First-principles data

formula	system	method	remark	thermodynamic energy threshold E_thr at 0 K [eV]
the gas-phase dissociative ionization e⁻ + GaF(OH) → GaF⁺ + OH + 2 e⁻	-	CCSD(T)//ωB97X-D3(BJ)	not checked against measurements	12.52
the gas-phase ion-pair formation e⁻ + PF3 → PF2⁺ + F⁻ + e⁻	-	CCSD(T)//ωB97X-D3(BJ)	not checked against measurements	11.12
gas-phase dissociative electron attachment e⁻ + MgEt(OH) → MgEt⁻ + OH	-	B2GP-PLYP-D3(BJ)//ωB97X-D3(BJ)	not checked against measurements	3.91
the gas-phase dissociative ionization e⁻ + Ni(N2) → Ni⁺ + N2 + 2 e⁻	-	PBE0-D3(BJ)//ωB97X-D3(BJ)	not checked against measurements	8.12
the gas-phase dissociative ionization e⁻ + CF3CH2OCF2CHF2 → CHF2CFOCH2CF3 + F⁺ + 2 e⁻	parent molecule: 1,1,2,2-tetrafluoroethyl 2,2,2-trifluoroethyl ether	ωB97M-V//ωB97X-D3(BJ)	-	22.69
dissociative attachment process e + AuBr3 → Br⁻ + AuBr2 in the gas phase	-	PBE0-D3(BJ)//ωB97X-D3(BJ)	not checked against measurements	-2.37
the gas-phase dissociative electron attachment e⁻ + GaH2Me → GaH2 + CH3⁻	-	PBE0-D3(BJ)//ωB97X-D3(BJ)	not checked against measurements	3.20
the gas-phase dissociative ionization e⁻ + WFCl4 → WCl4⁺ + F + 2 e⁻	-	r2SCAN-D4//ωB97X-D3(BJ)	not checked against measurements	12.46
electron-attachment-induced fragmentation of vapor-phase MoH2Cl2 into MoH2Cl⁻ and neutral Cl	-	CCSD(T)//ωB97X-D3(BJ)	not checked against measurements	1.93
gas-phase dissociative ionization e⁻ + Hacac → CH3C(CH)OH + CH3CO⁺ + 2 e⁻	parent molecule: acetylacetone (enol)	ωB97M-V//ωB97X-D3(BJ)	-	11.65
the gas-phase dissociative ionization e⁻ + GeI2 → GeI⁺ + I + 2 e⁻	-	ωB97M-V//ωB97X-D3(BJ)	not checked against measurements	9.76
the gas-phase dissociative ionization e⁻ + SiMe2(nPr) → SiMe(nPr)⁺ + CH3 + 2 e⁻	-	r2SCAN-D4//ωB97X-D3(BJ)	not checked against measurements	9.95
gas-phase dissociative ionization e⁻ + HfBr(NMe2) → HfBr⁺ + NMe2 + 2 e⁻	-	ωB97M-V//ωB97X-D3(BJ)	not checked against measurements; the spin-orbit correction may lower a closed shell slightly too much; spin-contaminated	10.99
gas-phase dissociative electron attachment e⁻ + InMe2(O2CH) → InMe(O2CH)⁻ + CH3	-	ωB97M-V//ωB97X-D3(BJ)	not checked against measurements	0.92
the gas-phase dissociative electron attachment e⁻ + SnH2(OMe2) → SnH(OMe2)⁻ (as loosely held pieces) + H	-	CCSD(T)//ωB97X-D3(BJ)	not checked against measurements	1.88
the gas-phase dissociative ionization e⁻ + Ir(thd)(CO) → Ir(thd)⁺ + CO + 2 e⁻	thd: 2,2,6,6-tetramethyl-3,5-heptanedionato	PBE0-D3(BJ)//ωB97X-D3(BJ)	not checked against measurements	9.86